{"compound": "GdMg3", "space_group": "Fm-3m, No. 225", "method": "DFT-r2SCAN", "abs. cross section per particle volume (small sphere in water, 400–700 nm) [μm²/μm³]": 18, "abs. cross section per particle volume (small sphere in water, 700–1350 nm) [μm²/μm³]": 4.5}
{"compound": "Hf3RuAl3Si2", "space_group": "P-62m, No. 189", "method": "DFT-r2SCAN", "abs. cross section per particle volume (small sphere in water, 400–700 nm) [μm²/μm³]": 10, "abs. cross section per particle volume (small sphere in water, 700–1350 nm) [μm²/μm³]": 4.6}
{"compound": "Hf2RuAu3", "space_group": "P4mm, No. 99", "method": "DFT-r2SCAN", "abs. cross section per particle volume (small sphere in water, 400–700 nm) [μm²/μm³]": 8.0, "abs. cross section per particle volume (small sphere in water, 700–1350 nm) [μm²/μm³]": 4.4}
{"compound": "VMo2", "space_group": "Cmcm, No. 63", "method": "DFT-r2SCAN", "abs. cross section per particle volume (small sphere in water, 400–700 nm) [μm²/μm³]": 9.9, "abs. cross section per particle volume (small sphere in water, 700–1350 nm) [μm²/μm³]": 3.6}
{"compound": "Ti10Al3Sb3", "space_group": "P-62m, No. 189", "method": "DFT-r2SCAN", "abs. cross section per particle volume (small sphere in water, 400–700 nm) [μm²/μm³]": 18, "abs. cross section per particle volume (small sphere in water, 700–1350 nm) [μm²/μm³]": 4.5}
{"compound": "CuAg2Zn", "space_group": "P4mm, No. 99", "method": "DFT-r2SCAN", "abs. cross section per particle volume (small sphere in water, 400–700 nm) [μm²/μm³]": 35, "abs. cross section per particle volume (small sphere in water, 700–1350 nm) [μm²/μm³]": 1.1}
{"compound": "Ba3Cu2Al9", "space_group": "Immm, No. 71", "method": "DFT-r2SCAN", "abs. cross section per particle volume (small sphere in water, 400–700 nm) [μm²/μm³]": 14, "abs. cross section per particle volume (small sphere in water, 700–1350 nm) [μm²/μm³]": 5.0}
{"compound": "Mg2Pt3Cu2", "space_group": "Cmmm, No. 65", "method": "DFT-r2SCAN", "abs. cross section per particle volume (small sphere in water, 400–700 nm) [μm²/μm³]": 18, "abs. cross section per particle volume (small sphere in water, 700–1350 nm) [μm²/μm³]": 5.6}
{"compound": "La2AsSe", "space_group": "I41/amd, No. 141", "method": "r2SCAN+rVV10", "abs. cross section per particle volume (small sphere in water, 400–700 nm) [μm²/μm³]": 9.5, "abs. cross section per particle volume (small sphere in water, 700–1350 nm) [μm²/μm³]": 21}
{"compound": "CaMg3", "space_group": "Fm-3m, No. 225", "method": "DFT-r2SCAN", "abs. cross section per particle volume (small sphere in water, 400–700 nm) [μm²/μm³]": 18, "abs. cross section per particle volume (small sphere in water, 700–1350 nm) [μm²/μm³]": 3.9}
{"compound": "ScMg2Ga6", "space_group": "P6/mmm", "method": "DFT-r2SCAN", "abs. cross section per particle volume (small sphere in water, 400–700 nm) [μm²/μm³]": 8.4, "abs. cross section per particle volume (small sphere in water, 700–1350 nm) [μm²/μm³]": 2.9}
{"compound": "CrMn6SnN2", "space_group": "P4/mmm, No. 123", "method": "DFT-r2SCAN", "abs. cross section per particle volume (small sphere in water, 400–700 nm) [μm²/μm³]": 17, "abs. cross section per particle volume (small sphere in water, 700–1350 nm) [μm²/μm³]": 6.1}
{"compound": "NiAl14", "space_group": "P42/mnm", "method": "DFT-r2SCAN", "abs. cross section per particle volume (small sphere in water, 400–700 nm) [μm²/μm³]": 3.9, "abs. cross section per particle volume (small sphere in water, 700–1350 nm) [μm²/μm³]": 0.86}
{"compound": "Ba3Zn3In8", "space_group": "Immm, No. 71", "method": "DFT-r2SCAN", "abs. cross section per particle volume (small sphere in water, 400–700 nm) [μm²/μm³]": 14, "abs. cross section per particle volume (small sphere in water, 700–1350 nm) [μm²/μm³]": 4.2}
{"compound": "CoIr", "space_group": "R-3m, No. 166", "method": "DFT-r2SCAN", "abs. cross section per particle volume (small sphere in water, 400–700 nm) [μm²/μm³]": 10, "abs. cross section per particle volume (small sphere in water, 700–1350 nm) [μm²/μm³]": 2.4}
{"compound": "MgRhPt6", "space_group": "P4/mmm, No. 123", "method": "DFT-r2SCAN", "abs. cross section per particle volume (small sphere in water, 400–700 nm) [μm²/μm³]": 13, "abs. cross section per particle volume (small sphere in water, 700–1350 nm) [μm²/μm³]": 2.7}